Co2PtNi [Cmmm], ε_[001] = -0.75%, uniaxial by PET-OMat-S (machine-learned potential) -> volume 12.2 Å³ per atom
WMo [Cmmm], -1.2% biaxial strain in the (001) plane by PBE -> volume 15.8 Å³ per atom